Simulation summary

B2GP-PLYP-D3(BJ)//ωB97X-D3(BJ) predicts that the gas-phase ion-pair formation e⁻ + NI2 → NI⁺ + I⁻ + e⁻ (remark: not checked against measurements) has a thermochemical threshold energy at 0 K of 8.34 eV.

r2SCAN-D4//ωB97X-D3(BJ) gives ZrF(OH)⁻ formation by electron attachment to gas-phase ZrF2(OH) with loss of a neutral fluorine atom (remark: not checked against measurements) a thermochemical threshold energy at 0 K of 6.27 eV.

B2GP-PLYP-D3(BJ)//ωB97X-D3(BJ) gives the gas-phase ion-pair formation e⁻ + SOCl → SCl⁺ + O⁻ + e⁻ (remark: not checked against measurements) a thermochemical threshold energy at 0 K of 12.84 eV.

r2SCAN-D4//ωB97X-D3(BJ) predicts that the gas-phase dissociative ionization e⁻ + BMe3(NH3) → BMe3 + NH3⁺ + 2 e⁻ (remark: not checked against measurements) has a thermochemical threshold energy at 0 K of 10.46 eV.

ωB97M-V//ωB97X-D3(BJ) predicts that the gas-phase ion-pair formation e⁻ + GeCl2(OtBu) → GeCl(OtBu)⁺ + Cl⁻ + e⁻ (remark: not checked against measurements) has a thermochemical threshold energy at 0 K of 7.52 eV.

ωB97M-V//ωB97X-D3(BJ) gives the gas-phase dissociative electron attachment e⁻ + LuS → Lu + S⁻ (remark: not checked against measurements; includes a large, rough spin-orbit shift; an atom's spin-orbit lowering may be too small) a thermochemical threshold energy at 0 K of 2.86 eV.

B2GP-PLYP-D3(BJ)//ωB97X-D3(BJ) gives the gas-phase dissociative electron attachment e⁻ + VCp2 → VCp⁻ + Cp (remark: not checked against measurements; a ground state's spin is unsure) a thermochemical threshold energy at 0 K of 4.78 eV.

ωB97M-V//ωB97X-D3(BJ) gives the TaHF2⁺ + F + 2e⁻ channel in electron ionization of gaseous TaHF3 (remark: not checked against measurements) a thermochemical threshold energy at 0 K of 14.14 eV.